Calculated properties

According to GGA-PBEsol, monoclinic InMnI3 [C2/m] (remark: not the ground state; without LO-TO splitting) has a highest Γ-point phonon frequency of 224 cm⁻¹.
According to GGA-PBEsol, trigonal PdNiIn3 [P-3m1] (remark: without LO-TO splitting) has a highest Γ-point phonon frequency of 214 cm⁻¹.
According to GGA-PBEsol, tetragonal TaTi4C5 [I4/m] (remark: without LO-TO splitting) has a highest Γ-point phonon frequency of 706 cm⁻¹.
At the GGA-PBEsol level, Mg3HfPd4 [P4/mmm] (remark: without LO-TO splitting) shows a highest Γ-point phonon frequency of 321 cm⁻¹.
At the GGA-PBEsol level, orthorhombic CaPdAs2 [Cmcm] (remark: without LO-TO splitting) shows a highest Γ-point phonon frequency of 238 cm⁻¹.
According to GGA-PBEsol, orthorhombic Sc2Pd2Ga [Immm] (remark: without LO-TO splitting) has a highest Γ-point phonon frequency of 257 cm⁻¹.
According to PET-OMat-S (machine-learned potential), CoIn8 [P-62m] (remark: without LO-TO splitting) has a highest Γ-point phonon frequency of 154 cm⁻¹.
At the GGA-PBEsol level, tetragonal Mn3Co7 [P4/mmm] (remark: not the ground state; doubtful; without LO-TO splitting) shows a highest Γ-point phonon frequency of 302 cm⁻¹.
At the PET-OMat-S (machine-learned potential) level, tetragonal Sr2AgGa [P4/mmm] (remark: without LO-TO splitting) shows a highest Γ-point phonon frequency of 115 cm⁻¹.
At the PET-OMat-S (machine-learned potential) level, ZrNbNiP [P21/m] (remark: without LO-TO splitting) shows a highest Γ-point phonon frequency of 373 cm⁻¹.
According to GGA-PBEsol, tetragonal Ru5Ir4 [I4/mmm] (remark: without LO-TO splitting) has a highest Γ-point phonon frequency of 239 cm⁻¹.
At the GGA-PBEsol level, trigonal WCuAl [P3112] (remark: without LO-TO splitting) shows a highest Γ-point phonon frequency of 363 cm⁻¹.
According to MACE-MPA-0 (machine-learned potential), Sr2Ru3O8 [C2/m] (remark: without LO-TO splitting) has a highest Γ-point phonon frequency of 478 cm⁻¹.
According to PET-OMat-S (machine-learned potential), hexagonal La3RhIn3Sn2 [P-62m] (remark: without LO-TO splitting) has a highest Γ-point phonon frequency of 143 cm⁻¹.
According to GGA-PBEsol, Na2Li2IrO4 [C2/m] (remark: without LO-TO splitting) has a highest Γ-point phonon frequency of 589 cm⁻¹.
According to LDA, orthorhombic CaZnO2 [Pnma] (remark: without LO-TO splitting) has a highest Γ-point phonon frequency of 629 cm⁻¹.
According to GGA-PBEsol, Ba4AsP [P4/mmm] (remark: without LO-TO splitting) has a highest Γ-point phonon frequency of 198 cm⁻¹.
According to GGA-PBEsol, orthorhombic SrAg5Se4 [Immm] (remark: without LO-TO splitting) has a highest Γ-point phonon frequency of 174 cm⁻¹.
At the PET-OMat-S (machine-learned potential) level, RhCoP [P4/nmm] (remark: without LO-TO splitting) shows a highest Γ-point phonon frequency of 466 cm⁻¹.
At the Stillinger-Weber (force field) level, monoclinic HgZn2SSe2 [Cm] (remark: without LO-TO splitting) shows a highest Γ-point phonon frequency of 431 cm⁻¹.
According to PET-OMat-S (machine-learned potential), Co2AlSi [P4/mmm] (remark: without LO-TO splitting) has a highest Γ-point phonon frequency of 381 cm⁻¹.
At the rVV10 level, trigonal Sn2PtSe6 [P-31m] (remark: without LO-TO splitting) shows a highest Γ-point phonon frequency of 214 cm⁻¹.
At the PET-OMAD-S (machine-learned potential) level, tetragonal RhPd4Zn5 [P4/mmm] (remark: without LO-TO splitting) shows a highest Γ-point phonon frequency of 214 cm⁻¹.
According to PET-OMat-S (machine-learned potential), tetragonal TiTa2Si2 [P4/mbm] (remark: without LO-TO splitting) has a highest Γ-point phonon frequency of 476 cm⁻¹.